At the GGA-PBEsol level, gallium replacing silicon (Ga_Si) in 3R-CaSi2 (#166) (1 in every 32 substituted) shows a substitution energy of 0.2 eV.
At the SevenNet-l3i5 (machine-learned potential) level, aluminum replacing lead (Al_Pb) in Pd6ZnPb (#123) (1 in every 4 substituted) shows a substitution energy of -1.5 eV.
At the GGA-PBE level, a substitutional phosphorus atom (P_Se) in Se (#152) (-0.8% biaxial strain in the (0001) plane, 1/27 doping) (remark: doubtful) shows a substitution energy of 0.5 eV.
According to r²SCAN, phosphorus replacing carbon (P_C) (site 3 of 3) in Sn5SiC6 (#157) (1 in every 18 substituted) has a substitution energy of 1.3 eV.
At the GGA-PBE level, vanadium replacing titanium (next to 4 C and 2 N) in Ti5C2N3 (#12) (1 in every 15 substituted) shows a substitution energy of 1.0 eV.
At the LDA level, gallium replacing silicon (Ga_Si) (site 2 of 5) in ordered Ge0.375Si0.625 (#160) (1 in every 20 substituted) (remark: doubtful: it includes the strain energy of another functional's geometry) shows a substitution energy of 0.4 eV.
At the r2SCAN+D3(BJ) level, chlorine replacing oxygen (Cl_O) (next to 1 Cd and 3 Sn) in CdSn2O3 (#12) (1 in every 18 substituted) shows a substitution energy of 2.3 eV.
At the GGA-PBEsol level, Bi substituting for Sn in PbSnSSe (R3m) (1 in 7) shows a substitution energy of 0.6 eV.
According to r²SCAN, Ag substituting for Na in NaI (Fm-3m) (1 in 16) (remark: doubtful: it includes the strain energy of another functional's geometry) has a substitution energy of 2.6 eV.
According to MACE-MPA-0 (machine-learned potential), P substituting for O (site 7 of 8) in SnSiO4 (P21) (1 in 16) has a substitution energy of 4.6 eV.
According to WC, tin replacing indium (Sn_In) in PdIn (#166) (1 in every 16 substituted) (remark: doubtful: it includes the strain energy of another functional's geometry) has a substitution energy of 0.1 eV.
According to r²SCAN, zirconium replacing titanium (Zr_Ti) in Hf2TiC3 (#164) (1 in every 4 substituted) has a substitution energy of 0.0 eV.